Simulation summary

Mg-Ni-Pd compound Mg3NiPd2 in Cmmm
functional: r2SCAN meta-GGA
remark: the magnetic order is undecided
largest atomic magnetic moment: 0.33 μB
volume magnetization μ0M: 0.04 T
absolute DOS spin polarization at EF: 7 %
E(lowest non-FM order) − E(FM): 1 meV per magnetic atom